Simulation summary

## Ti-W-Al compound TiWAl in I4mm
optB88-vdW results
remark: without LO-TO splitting
maximum zone-center phonon frequency (no LO-TO splitting): 332 1/cm